{"compound": "hexagonal NbNaO2", "space_group": "No. 194", "method": "DFT-r2SCAN", "net magnetic moment μ [μ_B/atom]": 0.00}
{"compound": "orthorhombic Rh5LaSi2", "space_group": "No. 71", "method": "DFT-r2SCAN", "net magnetic moment μ [μ_B/atom]": 0.00}
{"compound": "trigonal Ru5MgSr18Na6O36", "space_group": "No. 147", "method": "DFT-r2SCAN", "remark": "the magnetic order is undecided", "net magnetic moment μ [μ_B/atom]": 0.18}
{"compound": "rhombohedral ZrLi2TeO6", "space_group": "No. 146", "method": "DFT-r2SCAN", "net magnetic moment μ [μ_B/atom]": 0.00}
{"compound": "Pt2Cu", "space_group": "P-3m1", "method": "DFT-r2SCAN", "net magnetic moment μ [μ_B/atom]": 0.00}
{"compound": "orthorhombic CuPt4Mg", "space_group": "No. 65", "method": "DFT-r2SCAN", "net magnetic moment μ [μ_B/atom]": 0.00}
{"compound": "tetragonal NiCa2O3Cl", "space_group": "No. 129", "method": "r2SCAN+U+rVV10", "remark": "the magnetic order is undecided", "net magnetic moment μ [μ_B/atom]": 0.14}
{"compound": "tetragonal Ta4SeS", "space_group": "No. 99", "method": "rev-vdW-DF2", "net magnetic moment μ [μ_B/atom]": 0.00}
{"compound": "triclinic Nb6Li5O18", "space_group": "No. 1", "method": "DFT-HSE06", "net magnetic moment μ [μ_B/atom]": 0.00}
{"compound": "orthorhombic Pd6LaCa5", "space_group": "No. 65", "method": "DFT-r2SCAN", "net magnetic moment μ [μ_B/atom]": 0.00}
{"compound": "monoclinic YBrF2", "space_group": "No. 11", "method": "DFT-r2SCAN", "net magnetic moment μ [μ_B/atom]": 0.00}
{"compound": "cubic Re8CrCe8Ca7H48", "space_group": "No. 216", "method": "DFT-r2SCAN", "remark": "the magnetic order is undecided", "net magnetic moment μ [μ_B/atom]": 0.17}
{"compound": "orthorhombic Zn4CdO5", "space_group": "No. 36", "method": "DFT-HSE06", "net magnetic moment μ [μ_B/atom]": 0.00}
{"compound": "orthorhombic Cr2BaO4", "space_group": "No. 59", "method": "r2SCAN+U", "net magnetic moment μ [μ_B/atom]": 0.00}
{"compound": "rhombohedral ZnAgLi3", "space_group": "No. 160", "method": "DFT-r2SCAN", "net magnetic moment μ [μ_B/atom]": 0.00}
{"compound": "trigonal Er2SbI2", "space_group": "No. 164", "method": "r2SCAN+D4", "remark": "4f moments left out", "net magnetic moment μ [μ_B/atom]": 0.00}
{"compound": "monoclinic BiB15Se16", "space_group": "No. 8", "method": "r2SCAN+D4", "net magnetic moment μ [μ_B/atom]": 0.00}
{"compound": "tetragonal SnBeAg2S4", "space_group": "No. 82", "method": "DFT-r2SCAN", "net magnetic moment μ [μ_B/atom]": 0.00}
{"compound": "rhombohedral Sc3SbTe2", "space_group": "No. 166", "method": "r2SCAN+rVV10", "net magnetic moment μ [μ_B/atom]": 0.00}
{"compound": "HgSb2", "space_group": "I4122", "method": "DFT-r2SCAN", "net magnetic moment μ [μ_B/atom]": 0.00}
{"compound": "rhombohedral Ni3MnSc2", "space_group": "No. 166", "method": "DFT-r2SCAN", "net magnetic moment μ [μ_B/atom]": 0.57}
{"compound": "tetragonal Al32C16TeSe7S8", "space_group": "No. 82", "method": "r2SCANh", "net magnetic moment μ [μ_B/atom]": 0.00}
{"compound": "YNi3ZnAl", "space_group": "P2/m", "method": "DFT-r2SCAN", "net magnetic moment μ [μ_B/atom]": 0.00}
{"compound": "tetragonal Cr5B3", "space_group": "No. 140", "method": "DFT-r2SCAN", "net magnetic moment μ [μ_B/atom]": 0.00}